compound & space group & system & method & remark & result \\
\hline
S_Si substitutional defect at the (110) twin boundary in MnP-type NiSi & - & one solute per 0.68 nm² of GB, occupying the Si site that is most compressed & r²SCAN & not checked against measurements & segregation energy relative to a substitutional site in bulk NiSi (negative = favorable segregation) 0.19 eV \\
SiO2(101) (α-cristobalite, 4.9 NH2/nm²) & - & band of the N-C stretch of CH2 bonded to C and N (mixed with the N-C stretch of CH3 bonded to N; skeletal bend at Hf bonded to five N; 2 modes per cell) at the reacting site after the step N-H* + Hf(NEtMe)4 → N-Hf(NEtMe)3* + HNEtMe, 1.6 nm² supercell & rev-vdW-DF2 & such values missed their lab check in r2SCAN+rVV10; one of several forms of this termination; the product may have lower forms & harmonic freq. (intensity-weighted avg.) 1145 cm⁻¹ \\
wurtzite-structure Al0.83Sc0.17N with 16.7% of its cation sites occupied by Lu & - & 0 GPa, one Al32Sc8Lu8N48 quasirandom supercell, spatially uniform +P to −P switching through P6_3/mmc & HSE06 on r²SCAN+rVV10 geometries & - & calculated band gap Eg (at the transition state) 2.80 eV \\
hydrogenated amorphous silicon carbonitride (a-SiCN:H, 21 at.% H, Si46N32C26H28 cell) & - & reaction Si-C + HF → Si-F + H-C of one molecule with one Si-C bond, at one 2.03 Å bond picked for a low transition state, with the attacked Si bonded to 2 N and 2 C, and the leaving C to 4 Si at angles of 112°, 121° and 131° to the bond, in the product & r²SCAN+rVV10 & the glass is a bond-switching model & separation between the Si under attack and the departing C 3.06 Å; Si–F_mol distance at the attacked Si 1.64 Å; F(molecule)–H(transferred) distance 1.97 Å; C(leaving)–H(transferred) distance 1.07 Å \\
reaction Ru(chd)(CO)* → Ru(chd)* + CO* on Ru(0001) & - & chd: 1,3-cyclohexadiene & rev-vdW-DF2 & this method puts whole depositions too far uphill & energy of reaction with all species adsorbed separately 0.06 eV \\
m-HfO2 & - & As-on-Hf substitution (As_Hf), charge -2, spin 1/2, about C1 symmetry, nucleus: As with 2 O at 1.85 to 1.86 Å, part of the defect and with the most spin & PBEsol on HSE06 geometries & this charge is never the stable one; the isotropic part lacks core polarization; in a test radical the isotropic part was over 25% off the all-electron value & isotropic part of the ⁷⁵As hyperfine interaction -102 MHz; ⁷⁵As dipolar hyperfine coupling A_dip (A∥ = A_iso + 2A_dip) 251 MHz \\
the gas-phase reaction GeCl3(NiPr2) → GeCl3 + NiPr2 & - & - & ωB97M-V//PBE0-D3(BJ) & not checked against measurements & bond dissociation enthalpy (BDE) at 298 K 293.4 kJ mol⁻¹; Gibbs free energy change of the reaction at 298 K and 1 bar 234 kJ mol⁻¹; Gibbs free energy change of the reaction at 500 K and 1 bar 192 kJ mol⁻¹; Gibbs free energy change of the reaction at 700 K and 1 bar 151 kJ mol⁻¹ \\
gas-phase dissociation ZnCl2(NHMe2)⁻ → ZnCl2⁻ + HNMe2 & - & - & ωB97M-V//ωB97X-D3(BJ) & not checked against measurements & 0 K dissociation energy 0.38 eV \\
β-Si3N4 & - & complex formed by a N vacancy and a Mg-on-Si substitution (V_N–Mg_Si), at the N site with 3 Si neighbors (average distance 1.73 Å), spin moment 0 μB in the +1 charge state and 1 μB in the 0 charge state & DD-r²SCAN & one charge is never the lowest (negative U); such values missed their lab check & Eem for electron capture at q = +1 (vertical, if radiative) 2.61 eV; E_opt (vertical), electron photoionization to the conduction band from charge 0 6.58 eV; vertical photoluminescence energy for hole capture at charge 0 0.37 eV; vertical photoionisation energy for hole release from charge state +1 4.34 eV \\
Y3Ge4 & Cmcm & relaxed using the r2SCAN functional, a the shortest axis and c the longest & HSE & - & ballistic conductance per unit area across the (111) plane 0.282 ×10¹⁵ S/m² \\
Hf0.5Zr0.5O2 in the tetragonal P42/nmc structure with Be replacing 3.12% of the cations, charge-balanced by vacancies on 1.56% of the O sites & - & film constrained in plane to the (001) net of the polar phase, biaxially strained by 0%, own lowest-energy orientation, alloy modeled by one Zr16Hf15BeO63 SQS & r²SCAN+rVV10 & the tetragonal cell is distorted, and is tetragonal only on average & V per cation 33.46 Å3; average in-plane stress (positive = tensile, negative = compressive) 0.4 GPa \\
gaseous GeH(NMe2)⁻ & - & doublet, anion of: (dimethylamido)hydridogermanium & ωB97X-D3(BJ) & - & stockholder (Hirshfeld) charge on Ge -0.40 e; Hirshfeld charge q of the H atom bonded only to the central Ge -0.17 e; partial charge of the N(CH₃)₂ ligand by Hirshfeld partitioning -0.43 e; Hirshfeld atomic spin population of germanium 0.82; net Hirshfeld spin population at the lone H ligand of the central Ge 0.03; Hirshfeld α − β electron population of the N(CH₃)₂ fragment 0.15 \\